Simulation summary

BaSiGe in P2/c by HSE06 (remark: doubtful: it includes the strain energy of another functional's geometry) -> formation energy -0.45 eV per atom
monoclinic NiY2F8 in C2/m, No. 12 by PBEsol -> formation energy -3.43 eV per atom
orthorhombic Al2GaAs2Sb in Imm2, No. 44 by r²SCAN+D3(BJ)-ATM -> formation energy -0.43 eV per atom
orthorhombic La2OS2 in Cmc21, No. 36 by r²SCAN+D4 (remark: doubtful: it includes the strain energy of another functional's geometry) -> formation energy -3.07 eV per atom